## am-InGaZnO$_{4}$, Ga atom (bonded to 5 O; 3.04 Å from the defect) at an O vacancy with one H 2.6 Å away (charge -1; as H on metal; the missing O was bonded to 1 In, 1 Ga and 1 Zn; the metals nearest to the vacant site are In at 1.5 Å, Ga at 1.6 Å, Ga at 2.6 Å, Ga at 3.5 Å and Ga at 3.6 Å)
DFT (r2SCAN) results
remark: not checked against measurements; a learned potential made the glass; the structure isn't a minimum in HSE06; metals trap two of the electrons, and in HSE06 such forms are almost never as stable as charge +1; without the cell's charged background, about 0.2 eV higher per unit of positive charge; with the core hole its sign may differ
initial-state Ga 1s binding-energy shift (relative to its element's mean in the defect-free film): -0.04 eV
initial-state Ga 1s binding-energy shift (relative to the same atom without the defect): 0.04 eV

## Si atom occupying an Ru site in amorphous Ru$_{50}$Ti$_{50}$, mean over sites
DFT (r2SCAN) results
remark: a learned potential made the glass
Bader charge of Si: -0.66 e
Bader volume of Si: 16.7 Å³
magnetic moment of Si: 0 μB
distance from Si to its nearest atom: 2.44 Å

## NbN in P-6m2, Bi migration by the vacancy mechanism, on Nb's site, paired with a vacancy of Nb
DFT (r2SCAN) results
remark: this method missed its lab check
activation energy of diffusion at a fixed vacancy concentration: 2.53 eV

## cubic BN, C–C complex ($\mathrm{C_{N}}$–$\mathrm{C_{B}}$), charge 0, atom: C with 1 C at 1.50 Å and 3 N at 1.53 Å, part of the defect
PBEsol ΔSCF on r²SCAN geometries results
remark: such values missed their lab check
core-level C 1s binding-energy shift (relative to C on N's site at charge -1): 7.40 eV

## cation-deficient wurtzite AlN with 2.08% of cation sites vacant to compensate Hf on 6.25% of cation sites, (0001) film at +2% biaxial strain, one quasi-random Al44Hf3N48 cell, uniform polarization reversal through the layered hexagonal structure
DFT-PBEsol results
remark: the same calculation in r2SCAN+rVV10 missed its lab check; real films switch at far lower fields
intrinsic coercive field from the path's steepest slope (forward): 18.5 MV/cm
intrinsic coercive field from the path's steepest slope (backward): 18.6 MV/cm

## H$_{2}$PO$_{4}$⁻-induced splitting of WO$_{2}$(OH)-OWO$_{2}$OH (WO$_{3}$ model cluster) at its W–O bond under aqueous conditions, 3 further explicit waters, etchant at 1 mol/L, a path on which the metal first binds the new group
PBE0-D3(BJ)/SMD//B3LYP-D4 results
remark: this method missed its lab check; includes the metal's uptake of water; the metal may hold too few waters; forms with a further bridge, which can be much lower, were left out
Gibbs energy of the first transition state relative to the separated reactants (W-O forms, 25 °C): -43.8 kJ/mol
Gibbs energy of the first intermediate relative to the separated reactants (with the bond whole and a new group other than water on the metal, 25 °C): -71.8 kJ/mol
Gibbs energy of the second transition state relative to the separated reactants (W-O forms, 25 °C): -42.7 kJ/mol
Gibbs energy of the second intermediate relative to the separated reactants (with the bond whole and a new group other than water on the metal, 25 °C): -57.7 kJ/mol
Gibbs energy of the third transition state relative to the separated reactants (W-O breaks, 25 °C): -19.5 kJ/mol

## gaseous Ga(OH)3, name: trihydroxogallium
G0W0@ωB97X-D3(BJ)//ωB97X-D3(BJ) results
binding energy of occupied level 1 (counted from the highest, with levels of like energy grouped): 11.9 eV

## amorphous In-Zn-O with In:Zn = 2:1, O atom (neighbours Zn at 2.06 Å (which has 4 O), In at 2.12 Å (5 O), In at 2.17 Å (6 O), In at 2.37 Å (6 O)), defect-free, quenched sample 6
HSE06 ΔSCF on r²SCAN geometries results
remark: not checked against measurements; a learned potential made the glass
core-level O 1s binding-energy shift (relative to its element's mean in the defect-free film): -0.44 eV

## hydroxylated (101) face of α-cristobalite SiO$_{2}$ with 4.9 OH nm⁻² present as single silanols, band of the Si-O stretch of OH bonded to Si (mixed with the bend of OH bonded to Si; motion of the slab's own bonds; the lower in wavenumber of 2 such; one mode per cell) at the reacting site before the step Zr-O-H* + HfCl4 → Zr-O-HfCl3* + HCl (earlier: ZrCl4 binds at O-H and loses Cl as HCl, then H2O replaces the grafted group's Cl with OH, releasing HCl (three times)), 1.6 nm² cell
rev-vdW-DF2 results
remark: not checked against measurements
infrared intensity (per cell, field normal to the surface): 2.5 km/mol

## amorphous Ga-Zn-O with Ga:Zn = 1:1, O atom (neighbours Ga at 1.79 Å (which has 4 O), Zn at 1.96 Å (4 O), Zn at 1.99 Å (4 O)), defect-free, quenched sample 4, 1 eV broadening, energy scale calibrated to ZnO's measured peak
r²SCAN with a full core hole results
remark: not checked against measurements; a learned potential made the glass
peak cross-section of the O K-edge absorption (1st of 4 peaks): 1.02 Mb
peak cross-section of the O K-edge absorption (2nd of 4 peaks): 0.91 Mb
peak cross-section of the O K-edge absorption (3rd of 4 peaks): 0.41 Mb
peak cross-section of the O K-edge absorption (4th of 4 peaks): 0.40 Mb

## elementary step *CH$_{3}$OH → *CH$_{2}$OH + *H on Rh(111) in the presence of 1.9 adsorbed MeCp per nm², 1.57 nm² cell
r²SCAN+rVV10//rev-vdW-DF2 results
remark: the same calculation in rev-vdW-DF2 missed its lab check on clean surfaces' barriers; the slab's lower magnetic state isn't used; it binds differently on the clean surface; the clean surface's cell may differ in width
energy of the transition state less that on the clean surface, both relative to the gas: 0.14 eV

## hydroxyl-terminated bixbyite In$_{2}$O$_{3}$(111) with 3.4 bridging OH groups per square nanometer, W atom (in F5W; bonded to 5 F, and to O of the surface) of the adsorbed product of the step O-H* + WF6 → O-WF5* + HF, coverage 0.56 per nm²
PBEsol ΔSCF on r²SCAN+rVV10 geometries results
remark: its lab check passed, but had no case like this; its calibration, in a metal, may not carry over; the product may have lower forms; less sure, as electrons probably drifted into a level that the hole pulls down; functionals disagree widely; less sure for a transition metal in a compound
core-level W 4f7/2 binding energy (from the vacuum level of the adsorbate-free surface, calibrated to one measured line): 40.60 eV

## 6-layer WSe$_{2}$ slab with layer registry AbA BcB CaC AbA CaC AbA, anions in capitals, sites lettered from the bottom, anions in capitals
rev-vdW-DF2 results
remark: not checked against measurements
mean electrostatic potential at layer 2's atoms minus layer 1's (from the bottom): -42.8 mV
mean electrostatic potential at layer 3's atoms minus layer 2's (from the bottom): -53.3 mV
mean electrostatic potential at layer 4's atoms minus layer 3's (from the bottom): -51.4 mV
mean electrostatic potential at layer 5's atoms minus layer 4's (from the bottom): 50.3 mV
mean electrostatic potential at layer 6's atoms minus layer 5's (from the bottom): -61.0 mV

## c-Si, C–Sn complex ($\mathrm{C_{i}}$–$\mathrm{Sn_{Si}}$), net spin 1 μB at charge +1 and 0 μB at charge 0
hybrid DFT (HSE06) results
remark: such values missed their lab check
relaxation energy (charge +1, from the geometry of charge 0): 0.10 eV
Huang Rhys factor (charge +1, from the geometry of charge 0): 3.6
effective phonon energy (charge +1, along the +1/0 configuration coordinate): 29 meV
relaxation energy (charge 0, from the geometry of charge +1): 0.11 eV
Huang Rhys factor (charge 0, from the geometry of charge +1): 3.7
effective phonon energy (charge 0, along the +1/0 configuration coordinate): 29 meV

## bare InAs(110), band of the Hf-Cl stretch of Cl bonded to Hf (the lower in wavenumber of 2 such; one mode per cell) at the reacting site after the step HfCl4 → HfCl3* + Cl*, 1.6 nm² cell
r²SCAN+rVV10 results
remark: noisy force constants; the product may have lower forms
Cartesian force constant between the bond's two atoms (along the bond): 13.4 eV/Å²

## (100) germanium with a 2×1 dimer reconstruction and every dimer atom singly I-terminated, etch step (*Ge)2(*GeI)GeI + H2O(g) → (*Ge)2(*GeI)Ge(OH) + HI(g) (H2O replacing I), 1.28 nm² cell
HSE06-D3(BJ)//r²SCAN+rVV10 with a ωB97M-V cluster correction results
remark: not checked against measurements
adsorption energy before reaction (negative if bound): -0.31 eV
reaction energy (from the separated reactants to the separated products): 0.83 eV
reaction energy (from the separated reactants to the adsorbed products, before desorption): 0.46 eV
desorption energy of the gaseous product: 0.37 eV

## amorphous In-Zn-O with In:Zn = 1:2, O atom (bonded to 1 In and 3 Zn; 3.24 Å from the defect) at an O vacancy (charge +2; the missing O was bonded to 1 In and 3 Zn; nearest metals Zn at 1.8 Å, In at 2.5 Å, Zn at 2.5 Å, Zn at 2.6 Å and In at 3.3 Å)
HSE06 on r²SCAN geometries results
remark: such values missed their lab check; a learned potential made the glass; includes a lasting rearrangement of the glass
quadrupole coupling C_Q of ¹⁷O: 3.28 MHz

## TiN(111) surface with every next-layer N site occupied by NH, reaction N-H* + WF6 → N-WF5* + HF (first ligand exchange), 0.93 nm² cell
r²SCAN+rVV10 results
remark: not checked against measurements; a structure isn't fully relaxed
reaction energy (from the separated reactants to the adsorbed products, before desorption): 0.23 eV
desorption energy of the gaseous product: 0.59 eV

## O vacancy with Mg in place of Hf beside it near the interface of monoclinic HfO2(001) on amorphous SiO2, 0.2 Å into the monoclinic HfO2 from interface 1
DFT (r2SCAN) results
remark: one site in one model; the defect moves or rebonds away from this site; a nearby site is lower; a lower state of another sort isn't counted; involves a charge at which the stack's own anions bond to each other; the same calculation in HSE06 missed its lab check
transition level above valence band of monoclinic HfO2 (+2/0): 1.19 eV

## NH$_{2}$/NH-terminated a-Si$_{3}$N$_{4}$ (4.3 NH$_{2}$ nm⁻², 4.3 NH nm⁻²), C atom (in a molecule with no bond to the surface; bonded to 2 H and 2 C; 1.5 Å above the adsorbate-free surface's top heavy atom) of intact adsorbed Ru(EtCp)2, coverage 0.86 per nm²
r²SCAN on r²SCAN+rVV10 geometries results
remark: one small patch, and a learned potential made the glass; the surface is metastable, as it has a lower form
Bader charge of C (ground state): 0.02 e
Bader charge of C (with the core hole, counting its charge): -1.10 e
adsorbate's gain of Bader electrons with the core hole (which overstates the charge transfer): 0.07

## α-Al$_{2}$O$_{3}$ in R-3c, no. 167, N–Mg complex ($\mathrm{N_{O}}$–$\mathrm{Mg_{Al}}$), charge -1, spin 1/2, about C1 symmetry, nucleus: Al with 5 O at 1.88 to 1.97 Å and 1 N at 1.96 Å, 1.96 Å from the atom with the most spin
DD-PBE0 on HSE06 geometries results
quadrupole coupling eQVzz/h of ²⁷Al: -5.03 MHz
net spin on the atom (in its Voronoi cell): 0.001 electrons

## wurtzite AlN in P6$_{3}$mc, no. 186, Zn–Mg complex ($\mathrm{Zn_{Al}}$–$\mathrm{Mg_{Al}}$), charge 0, spin 1, about Cs symmetry, nucleus: N with 3 Al at 1.92 to 1.93 Å and 1 Zn at 2.13 Å, 3.36 Å from the atom with the most spin
hybrid DFT (HSE06) results
principal ¹⁴N hyperfine value (smallest in size): -6.02 MHz
principal ¹⁴N hyperfine value (middle in size): -6.53 MHz
principal ¹⁴N hyperfine value (largest in size): 35.2 MHz
core-polarization part of the isotropic ¹⁴N hyperfine coupling: -14.1 MHz

## reaction Sc(Me-amd)Cp2* → Sc(Me-amd)(Cp)* + (Cp)* on Al/Sc-terminated Al3Sc(111), Me-amd: N,N'-dimethylacetamidinate
r²SCAN+rVV10//rev-vdW-DF2 results
remark: this method puts whole depositions too far uphill
reaction energy (each species adsorbed separately): -1.12 eV

## amorphous Ga-Zn-O with Ga:Zn = 2:1, O atom (bonded to 2 Ga and 1 Zn; 2.67 Å from the defect) at an O vacancy (charge +2; the missing O was bonded to 3 Ga; nearest metals Ga at 2.5 Å, Ga at 3.3 Å, Zn at 3.3 Å, Zn at 3.4 Å and Ga at 3.5 Å)
DFT (r2SCAN) results
remark: such values missed their lab check; a learned potential made the glass; includes a lasting rearrangement of the glass
quadrupole coupling C_Q of ¹⁷O: 5.72 MHz
field-gradient asymmetry η: 0.40